DFT results

r²SCAN predicts that LaIrSn3 [Pmn21, no. 31] has an average interband contribution to Im(ε) in the 800–2500 nm range of 27.

r2SCAN+SOC gives NaBaPO4 [P3m1] a VB spin splitting of 0.00 meV and a conduction-band spin splitting of 0.00 meV.

r2SCAN+rVV10 gives MgHgSe2 [R3m, no. 160] a K/μ of 3.56, a longitudinal elastic wave velocity (vl) of 3.50 km s⁻¹, a transverse acoustic velocity of 1.58 km s⁻¹, an average elastic wave velocity vm of 1.78 km s⁻¹, a Debye temperature (ΘD) of 176 K and a lower limit of lattice thermal conductivity of 0.41 W/m-K.

r²SCAN gives La2GeO2S3 [Pnma, no. 62] a CBM effective mass of 1.50 m_0.